compound	space group	case	method	E<sub>rel</sub> (reference: R3m ordering, 14% unlike pairs) [meV atom⁻¹]
ordered CdS<sub>0.2</sub>Se<sub>0.2</sub>Te<sub>0.6</sub>	#160	R3m-type order, 21% pairs of dissimilar atoms	PBEsol	0.500